Simulation summary

Q: What does r2SCAN+rVV10 give for MnCoP6 [C2/m]?
A: The density of states within about 0.4 eV of the Fermi level is 0.273 states/eV per atom, the spin polarisation near the Fermi level is -90.38 % and the largest spin moment on one atom is 2.152 μB.

Q: What does DFT (r2SCAN) give for orthorhombic RbAgO$_2$ [Cmcm, no. 63]?
A: The volume is 21.1 Å³ per atom.

Q: What does MACE-MPA-0 (machine-learned potential) give for neutral niobium on the aluminum site (NbAl) (site 6 of 6) in monoclinic TaNb$_3$Al$_{12}$ [P2/m, no. 10] (pure-element reservoirs, 32-atom supercell)?
A: The defect formation energy is 1.93 eV.

Task: estimate the DFT (r2SCAN) result for neutral zinc on the silver site (ZnAg) (site 1 of 7) in orthorhombic AuAg$_{14}$Zn [Amm2, no. 38] (cell size N$_{atoms}$ = 32).
Answer: mean outward shift of the defect site's first shell of neighbours -0.026 Å and largest shift of a host atom 0.038 Å

Task: estimate the DFT (r2SCAN) result for the (10-10) surface of Sc4PdCu2Ga [R-3m] (4.0 Å film).
Answer: surface energy 1.52 J/m²

Task: estimate the DFT-PBEsol result for the (100) surface of orthorhombic CaZnAl [Imm2, no. 44] (t$_{film}$ = 6.8 Å).
Answer: density of states within about 0.2 eV of the Fermi level 0.701 states/eV per atom

Q: What does OFR2 give for the (001) surface of monoclinic Pd$_3$AuSn [C2/c, no. 15] (t$_{film}$ = 6.9 Å)?
A: The work function is 4.79 eV.

Task: estimate the hybrid DFT (HSE06) result for the (11-20) surface of BaNbRhO6 [P312] (7.9 Å film).
Answer: net moment 0.07 μB per atom

Q: What does DFT (r2SCAN) give for the (010) surface of Sc4N2Se3 [C2/m] (7.3 Å film)?
A: The ionization potential is 5.03 eV.

Q: What does DFT (r2SCAN) give for oxygen-site hydrogen (HO) (site 7 of 8) in triclinic SrZrP$_2$O$_8$ [P$\bar{1}$, no. 2] (1 out of 32)?
A: The substitution energy is 6.29 eV.

Task: estimate the TM result for a neutral vacancy on the sulfur sublattice (VS) in tetragonal Hg$_4$S$_2$SeTe [I$\bar{4}$2m, no. 121] (pure-element reservoirs, 32-atom supercell) (remark: doubtful: it includes the strain energy of another functional's geometry).
Answer: defect formation energy 0.82 eV

Q: What does hybrid DFT (HSE06) give for BaSr2S3 [C2/c]?
A: The shear modulus (Hill average) is 30.65 GPa, the Young's modulus (Hill average) is 75.93 GPa, the Poisson's ratio (Hill average) is 0.239, the longitudinal speed of sound in a polycrystal is 4.809 km/s, the transverse speed of sound in a polycrystal is 2.818 km/s and the elastic Debye temperature is 301.7 K.

Task: estimate the DFT (r2SCAN) result for a neutral vacancy on the indium sublattice (VIn) in rhombohedral Zr$_6$RuIn [R$\bar{3}$, no. 148] (cell size N$_{atoms}$ = 32).
Answer: mean outward shift of the defect site's first shell of neighbours 0.015 Å and largest shift of a host atom 0.048 Å

Task: estimate the hybrid DFT (HSE06) result for the (110) surface of orthorhombic BiAsSe [Pnma, no. 62] (t$_{film}$ = 5.2 Å) (remark: doubtful: it includes the strain energy of another functional's geometry).
Answer: surface energy 0.22 J/m²

Q: What does HISS give for the (010) surface of monoclinic Sn$_3$GeSi$_2$ [Cm, no. 8] (8.5 Å film with H-terminated surfaces) (remark: doubtful: this k-mesh is coarse for a metal)?
A: The ionization potential is 5.06 eV.

Q: What does DFT-PBEsol give for the (100) surface of tetragonal SrMg$_2$AuGa [I4mm, no. 107] (t$_{film}$ = 4.4 Å)?
A: The surface energy is 0.85 J/m².

Task: estimate the v2-sregTM result for a (100)-oriented slab of SrInAlTe$_4$ (≈12-Å-thick layer with the outermost Te substituted by S, indices in the ordered crystal's lattice basis).
Answer: ionization potential 5.56 eV

Q: What does DFT (r2SCAN) give for the (010) surface of orthorhombic ZrNiGe [Pnma, no. 62] (t$_{film}$ = 7.7 Å)?
A: The density of states within about 0.2 eV of the Fermi level is 0.765 states/eV per atom.

Task: estimate the TPSS result for CaHf5Al2N2 [P-1] (far pair).
Answer: density of states within about 0.4 eV of the Fermi level 0.570 states/eV per atom

Q: What does DFT (r2SCAN) give for tetragonal CsCuF$_3$ [P4/mbm, no. 127]?
A: The volume is 16.3 Å³ per atom.

Q: What does LMBJ give for monoclinic Cu$_2$As$_2$O$_7$ [C2/c, no. 15] (remark: not the ground state)?
A: The largest spin moment on one atom is 0.850 μB.

Task: estimate the MACE-MPA-0+D3(BJ) (machine-learned potential) result for a neutral Se vacancy (site 3 of 4) in Hf3Zr2S6Se4 [P3m1] (45-atom cell, from the pure elements).
Answer: defect formation energy 2.49 eV

Task: estimate the rev-vdW-DF2 result for AlB2-type MgB2 [P6/mmm].
Answer: density of states within about 0.4 eV of the Fermi level 0.213 states/eV per atom

Task: estimate the hybrid DFT (HSE06) result for B substituting for Zn in zinc-blende ZnSe [F-43m] (1 in 16).
Answer: calculated widest gap near the Fermi level 2.240 eV and calculated gap between filled and empty levels 0.000 eV
When undoped ZnSe (F-43m) is measured, the band gap is 2.71 eV (direct).

Task: estimate the DFT (r2SCAN) result for Ba2ZnAl [R3m].
Answer: volume 41.1 Å³ per atom

Task: estimate the HSE12 result for the (110) surface of orthorhombic La$_3$Pd [Cmcm, no. 63] (t$_{film}$ = 11.0 Å).
Answer: density of states within about 0.4 eV of the Fermi level 0.865 states/eV per atom

Q: What does MACE-MPA-0 (machine-learned potential) give for rhombohedral V$_3$InO$_6$ [R3, no. 146]?
A: The volume is 11.2 Å³ per atom.

Q: What does MS0 give for Pb substituting for Mg in Mg2Sc3Cu [P4/mmm] (1 in 8) (remark: doubtful: it includes the strain energy of another functional's geometry)?
A: The substitution energy is -1.41 eV.

Q: What does DFT-PBEsol give for nickel-site copper (CuNi) (13-fold site) in hexagonal Ni$_6$Ge$_2$Si [P$\bar{6}$2m, no. 189] (1 out of 18)?
A: The density of states within about 0.4 eV of the Fermi level is 0.331 states/eV per atom.

Task: estimate the DFT (LDA) result for the (100) surface of triclinic BaI$_4$ [P$\bar{1}$, no. 2] (t$_{film}$ = 11.5 Å).
Answer: ionization potential 6.21 eV

Q: What does DFT-PBEsol give for monoclinic Li$_6$TaNbO$_8$ [Pm, no. 6]?
A: The mean electronic relative permittivity is 3.230 and the long-wavelength refractive index (mean over directions) is 1.797.

Q: What does r2SCAN+SOC give for a neutral Rh-on-Ir antisite in Mg4IrRhSn2 [P-6m2] (32-atom cell, from the pure elements) (remark: doubtful: it includes the strain energy of another functional's geometry)?
A: The defect formation energy is -0.14 eV.